Calculated properties

(11-20)-oriented Ge4S2SeTe surface (space group #160), film thickness 3.9 Å / HSE06 hybrid DFT / surface energy 0.1 J/m2
Na2CrO4 (space group I-42m), (100) surface, 8.3 Å film / HSE06 hybrid DFT / theoretical smallest direct gap 4.302 eV
YCoIn5 (space group P4/mmm) / DFT-LDA / density of states within about 0.4 eV of the Fermi level 0.430 states/eV per atom
Sb6S4Te5 (space group #8) / HSE06+D3(BJ) / theoretical smallest direct gap 0.774 eV
Ag2CuAlSe4 (space group #82), substitutional Co impurity at the Cu site, 1 out of 4 / r2SCAN meta-GGA (remark: doubtful) / net spin moment of the cell 1.769 μB
VIr3 (space group #221), substitutional Cd impurity at the vanadium site, 1 out of 8 / r2SCAN meta-GGA / substitution energy 2.6 eV
(11-20)-oriented Nb4AlC2P surface (space group #187), film thickness 4.8 Å / BEEF-vdW (remark: doubtful: it includes the strain energy of another functional's geometry) / surface energy 2.5 J/m2
Y6AsBi4Sb (space group #5) / DFT (PBEsol) / formation energy -1.1 eV/atom
Mg5Pt6Al (space group #71), substitutional Fe impurity at the Pt site (13-fold site), 1 out of 12 / rMS-RPBEl (remark: doubtful: it includes the strain energy of another functional's geometry) / substitution energy 2.1 eV
chalcopyrite CuGaS2 (space group I-42d), Au substituting for Ga, 1 in 8 / r2SCAN meta-GGA (remark: doubtful: the moment doesn't fit the electron count, so bands are partly filled on this k-mesh) / theoretical widest gap near the Fermi level 1.055 eV / theoretical gap between filled and empty levels 0.000 eV; vs measured: undoped CuGaS2 (chalcopyrite, I-42d): band gap 2.43 eV (300 K)
Y2Ni2Sn (space group P4/mbm) / SevenNet-l3i5 (machine-learned potential) / elastic constant C44 30.08 GPa / Poisson's ratio (Hill average) 0.381 / longitudinal speed of sound in a polycrystal 4.176 km/s / transverse speed of sound in a polycrystal 1.832 km/s / elastic Debye temperature 226.3 K
Mg4Bi3 (space group I-43d) / DFT (PBEsol) / density of states within about 0.4 eV of the Fermi level 0.496 states/eV per atom
NiRh7Pd2 (space group #5) / r2SCAN meta-GGA / density 12.00 g/cm³ / mean distance to the nearest neighbour 2.633 Å / lattice constant a 4.650 Å / lattice constant b 13.47 Å / lattice constant c 4.649 Å / β of the conventional cell 109.4 °
Sn3SbBi3 (space group #2), substitutional Al impurity at the Sn site (site 2 of 3), 16.7% Al doping / HSE12s / density of states within about 0.4 eV of the Fermi level 0.439 states/eV per atom
CaIrNi (space group #12), neutral Ir monovacancy, 36-site supercell / r2SCAN meta-GGA / mean outward shift of the defect site's first shell of neighbours 0.053 Å / largest shift of a host atom 0.118 Å
ZrNi4P2 (space group P42/mnm) / HSE06 hybrid DFT (remark: doubtful: the average over energy may be far from the value at the Fermi level itself, and can even change the other way) / density of states within about 0.4 eV of the Fermi level 0.486 states/eV per atom
(010)-oriented Ag2HgSiS3Te surface (space group #8), film thickness 4.0 Å / HSEsol / ionization energy 5.9 eV
Sr2PdCuAs4, slab cut parallel to the (110) plane, ~8 Å thick, indexed on the ordered crystal's axes, outermost Pd replaced by Ni / optB88-vdW / density of states within about 0.2 eV of the Fermi level 0.452 states/eV per atom
CsCl-type RhIn, substitutional Ge impurity at the In site, 1 out of 16 / DFT-LDA / density of states within about 0.4 eV of the Fermi level 0.560 states/eV per atom
ScIn3Ti2Zn2N2 (space group #69) / r2SCAN meta-GGA / mean distance from In to its 2 nearest neighbours 2.372 Å
(001)-oriented rutile-type palladium difluoride surface (space group #136), film thickness 5.2 Å / DFT (PBEsol) / density of states within about 0.2 eV of the Fermi level 0.894 states/eV per atom
SbAt3 (space group #148), freestanding sheet, 3 ML / r2SCAN+D3(BJ) / theoretical band gap 1.8 eV
NaLa2TlTe4 (space group #10), neutral Tl monovacancy, 32-atom host supercell, chemical potentials taken from the elemental phases / r2SCAN meta-GGA / formation energy 1.7 eV
Na3LiAu4Br8 (space group #166) / PET-OMat-S (machine-learned potential) / formation energy -0.9 eV/atom